Computed values

SiH3CH3* → CH3* + SiH3* on C54-TiSi2(111) (Si-terminated) with 5.9 I/nm² preadsorbed, simulation cell of 1.36 nm² in the surface plane by optB88-vdW//rev-vdW-DF2 (remark: not checked against measurements; the surface itself rearranges; the layer has a lower arrangement that the search missed) => reaction energy relative to isolated adsorbed species, without coadsorbate interactions 0.29 eV
gaseous W(tBu)Cl5, name: (tert-butyl)pentachlorotungsten by G0W0@ωB97X-D3(BJ)//ωB97X-D3(BJ) (remark: not checked against measurements) => electron binding energy of occupied level 19, numbered downward from the highest with degenerate levels taken together 18.6 eV, electron binding energy of occupied level 20, numbered downward from the highest with degenerate levels taken together 22.8 eV, electron binding energy of occupied level 21, numbered downward from the highest with degenerate levels taken together 24.3 eV, electron binding energy of occupied level 22, numbered downward from the highest with degenerate levels taken together 24.9 eV, electron binding energy of occupied level 23, numbered downward from the highest with degenerate levels taken together 25.0 eV, electron binding energy of occupied level 24, numbered downward from the highest with degenerate levels taken together 25.5 eV
P21/c monoclinic HfO2 with cation-site Sc (6.25%) and anion-site H (3.12%), stress-free, Hf30Sc2O62H2 SQS supercell, one configuration by r2SCAN+rVV10 (remark: not checked against measurements) => Hill bulk modulus, B_H 202 GPa, polycrystalline shear modulus in the Hill approximation 101 GPa
sapphire (aluminum(III) oxide), lanthanum atom occupying an aluminum lattice site neighboring a lanthanum atom occupying an aluminum lattice site (La_Al–La_Al), charge +1, spin 1/2, about C1 symmetry, nucleus: Al with 6 O at 1.81 to 1.97 Å, 1.97 Å from the atom with the most spin by hybrid DFT (HSE06) (remark: the isotropic part lacks core polarization) => isotropic component of the aluminum-27 hyperfine interaction -9.13 MHz, ²⁷Al dipolar hyperfine coupling b (A_∥ = a_iso + 2b) 2.20 MHz
near-interfacial oxygen vacancy in the HfO2/GaN(0001) system, depth 1.9 Å in a-HfO2 from interface 2 with the N face (000-1) of GaN, site with 2 Hf neighbours by hybrid DFT (HSE06) (remark: one site in one model) => net spin magnetic moment in charge state 0 0.00 Bohr magnetons, closest Hf–Hf distance across the vacancy at charge 0 3.10 angstrom
Ru(0001)-(2×2) with 0.25 ML of O in hcp sites, Br atom (bonded to Si) of intact adsorbed SiBr4, coverage 0.99 × 10¹⁴ cm⁻² by PBEsol ΔSCF on r2SCAN+rVV10 geometries (remark: not checked against measurements; at best metastable, as a reacted form is lower) => Br 3d5/2 BE shift (after adding the work function of the surface without adsorbates, reference: Br attached to Si in SiBr4 vapor) -1.89 eV
uncoated rutile-phase SnO2(110), ordered monolayer of the sulfonic acid C8H18O3S (R-SO3H → RSO3* + H*, R = octyl, H* on a surface anion) by BEEF-vdW on rev-vdW-DF2 geometries (remark: not checked against measurements; sensitive to the slab's thickness; a small difference, which magnifies errors) => grafting energy per additional molecule between grafting densities of 2.33 and 3.11 nm⁻² (negative = favourable) -1.5 eV
the reaction Si2H6* → SiH3SiH2* + H* on Si-terminated TaSi2(10-12) precovered with 9.2 Cl per nm², 1.53 nm² cell by RPBE//rev-vdW-DF2 (remark: the layer has a lower arrangement that the search missed; the surface itself rearranges; counts from the reactant's rearranged layer; the top may be too high, as its layer is in a higher form than the reactant's; may include a further rebuilding of the surface; the layer is metastable; no saddle was found on the path) => highest energy on the proposed pathway, relative to the vapour-phase reactant 2.66 eV
monoclinic ZrO2 (P21/c), Au on Zr's site, net spin 0 μB at charge +1 and 1 μB at charge 0 by hybrid DFT (HSE06) (remark: one charge is never the lowest (negative U); the carrier changes its orbital on the way; one vibration describes it poorly; the host also self-traps holes; such barriers missed their lab check, and real ones can be far lower) => classical barrier for hole capture at charge state 0 (configuration-coordinate diagram) 0.29 eV
H out-diffusion at Al-terminated Al3Ta(110), H areal density 1.4 nm⁻², from the energetically preferred site 2.15–5 Å below the surface to that in the top 2.15 Å by BEEF-vdW on rescaled rev-vdW-DF2 geometries (remark: not checked against measurements) => overall energy barrier without zero-point correction 0.34 eV
the reaction MoO2Br2* → MoO2Br* + Br* on Si-terminated Mo3Si(110) precovered with 7.4 CH3 per nm², 1.35 nm² cell by rev-vdW-DF2 (remark: the layer has a lower arrangement that the search missed; the surface itself rearranges; the layer rearranges into a higher form than its reference, and a lower one may exist) => Mo-Br bond length in the transition state (breaking bond) 3.08 angstrom, magnitude of the imaginary vibrational wavenumber at the saddle point, slab kept rigid 51 1/cm, net adsorbate charge at the transition state from Bader analysis -2.79 e, ZPE(TS) − ZPE(reactant state) -0.01 eV
reactant complex of the gas-phase ligand exchange SiH(N(CH3)2)3 + Zn(C2H5)2 → SiH(CH2CH3)(N(CH3)2)2 + Zn(N(CH3)2)(C2H5), singlet spin state by PBE0-D3(BJ)//ωB97X-D3(BJ) (remark: not checked against measurements) => relative enthalpy at 298 K (vs. separated reactants) -36.3 kJ mol⁻¹
cubic indium monophosphide (F-43m), substitutional Sb on the P site at the In-core 90° Shockley partial, Burgers vector 1/6⟨112⟩, line along ⟨110⟩, glide plane (111), core structure: glide set, with the double-period reconstruction, one defect per 16.7 Å of line by DFT (r2SCAN) => nearest-neighbor distance of Sb at the dislocation core, charge state +2 2.80 angstrom, Löwdin charge on Sb at the dislocation core in charge state +2 -0.03 e, core-centre distance of the minimum-energy site, charge +2 0.3 angstrom, excess Voronoi volume of its most stable site in the clean dislocation core, for charge state +2 0.6 %
wurtzite gallium mononitride, nitrogen-site vacancy neighboring a manganese atom occupying a gallium lattice site (V_N–Mn_Ga), charge -1, spin 2, about C1 symmetry, nucleus: Ga with 4 N at 1.92 to 1.96 Å, 5.36 Å from the atom with the most spin by hybrid DFT (HSE06) (remark: may be spin-contaminated) => ⁶⁹Ga nuclear quadrupole coupling eQV_zz/h -5.88 MHz, quadrupolar asymmetry parameter η_Q 0.59, net spin within the atom's Voronoi cell -0.007 electrons, integrated s spin density inside the atomic PAW sphere -0.003 electrons, p-orbital spin population in the atom's PAW sphere -0.003 electrons, N_d↑ − N_d↓ in the atom's PAW sphere -0.001 electrons
SnF4(001) surface, reaction Sn(OCH3)2* + F* + Si(CH3)3(OCH3)(g) → Sn(OCH3)3* + SiF(CH3)3(g) at a top Sn atom (originally bonded to 6 F), lateral cell area of 1.65 nm² by rev-vdW-DF2//r2SCAN+rVV10 (remark: not checked against measurements) => ligand-uptake reaction energy -0.41 eV
hydroxylated hexagonal La2O3(0001) (10.0 OH/nm²), Zr atom (in C6H17N2OZr; bonded to 2 N and O, and to 2 O of the surface) of the adsorbed product of the step O-Zr(NEtMe)3* + H2O → O-Zr(NEtMe)2(OH)* + HNEtMe (earlier: Zr(NEtMe)4 binds at O-H and loses NEtMe as HNEtMe), coverage 0.83 × 10¹⁴ cm⁻² by r2SCAN on r2SCAN+rVV10 geometries (remark: one of several forms of this termination; the surface is metastable, as it has a lower form; the product may have lower forms) => ground-state q_Bader(Zr) 2.49 e
Cu2Al3 (P-3m1), O at a vacancy of Cu near Cu on Al's site, replacing one 2d Al atom by PBEsol + defect scattering theory (remark: not checked against measurements) => direction-averaged residual resistivity per atomic percent in the dilute limit 28.8 μΩ cm per at.%
reaction tmm* → CH2C(CH)CH2* + H* on Hf/N-terminated HfN(100), tmm: trimethylenemethane by optB88-vdW//rev-vdW-DF2 (remark: not checked against measurements) => reaction energy relative to isolated adsorbed species, without coadsorbate interactions 0.74 eV
hydroxylated TiO2 (anatase) (001), 4.7 terminal OH/nm^2, reaction O-H* + TiBr4 → O-TiBr3* + HBr (first ligand exchange), 1.28 nm² slab cell by r2SCAN+rVV10 (remark: this method missed its lab check on barriers; a lower path may exist; other bonds change too) => E_a (relative to the adsorbed state) 0.83 eV, overall reaction barrier, maximum energy rise from any state to a subsequent state, including product desorption 0.92 eV
conversion of Ti(C6H6)2(g) + SiH4(g) into TiSi(s) + 2 C6H6(g) + 2 H2(g) by RPBE//rev-vdW-DF2 (remark: this method missed its lab check, putting depositions too far uphill) => ΔE_elec of reaction -1.94 eV, ΔG_rxn (200 °C, each gas at 1 bar) -3.07 eV, ΔG_rxn (300 °C, each gas at 1 bar) -3.30 eV, ΔG_rxn (400 °C, each gas at 1 bar) -3.53 eV
monoclinic HfO2 (P21/c), Sr on Hf's site, charge -1, spin 1/2, about C1 symmetry, nucleus: O with 1 O at 2.09 Å and 4 Hf at 2.18 to 2.43 Å, 2.09 Å from the atom with the most spin by r2SCAN on HSE06 geometries (remark: this charge is never the stable one; in a test radical the isotropic part was over 25% off the all-electron value) => isotropic part of the ¹⁷O hyperfine tensor -97.9 MHz, axial component of the ¹⁷O hyperfine tensor, (A∥ − A_iso)/2 -65.2 MHz
a free-standing (0001) film of 7 cation layers cut from wurtzite (P63mc) AlN, 2×2 cell, with 3 × (OH⁻ added on the positive face and H⁺ added on the negative face), doped with 1 La for Al per 33 Å² cell, dopants in the outermost cation layer at the polarization's negative face by r2SCAN on r2SCAN+rVV10 geometries (remark: not checked against measurements; includes a lasting rearrangement of the host) => solution energy (taking up rock-salt LaN and giving off wurtzite AlN) 1.527 eV per La
α-cristobalite SiO2(101) with 4.9 single silanols per nm², band of the O-H stretch of weakly hydrogen-bonded OH bonded to Si (the higher in wavenumber of 2 such; one mode per cell) at the reacting site before the step O-Hf(C5H5)2Cl* + H2O → O-Hf(C5H5)2(OH)* + HCl (earlier: HfCp2Cl2 binds at O-H and loses Cl as HCl), 1.6 nm² cell by r2SCAN+rVV10 (remark: such values missed their lab check in r2SCAN+rVV10) => harmonic vibrational frequency 3722 1/cm, harmonic wavenumber with deuterium substituted for hydrogen 2713 1/cm
amorphous mixed oxide of indium, gallium and zinc in the atomic proportions 3:2:1, O atom (bonded to 1 In and 2 Ga; 3.55 Å from the defect) at interstitial H (charge +1; as a hydroxyl; nearest metals Ga at 2.3 Å, Zn at 2.5 Å, Ga at 2.7 Å, In at 2.7 Å and Ga at 3.0 Å) by LAK on r2SCAN geometries (remark: such values missed their lab check; a learned potential made the glass) => oxygen-17 quadrupolar coupling C_Q 4.93 MHz